Simulation summary

Formula; Case; Theory; Remark; ¹⁷O C_Q [MHz]; Atomic spin population (Voronoi partitioning) [electrons]
ferroelectric orthorhombic HfO2; substitutional fluorine on the oxygen site paired with substitutional nitrogen on the oxygen site (F_O–N_O), charge +1, spin 1/2, on the O site with 3 Hf at a mean 2.10 Å and the O site with 3 Hf at a mean 2.10 Å, about C1 symmetry, nucleus: O with 4 Hf at 2.12 to 2.24 Å, 2.79 Å from the atom with the most spin; r2SCAN on HSE06 geometries; the electron may be partly the host's own; -1.58; 0.025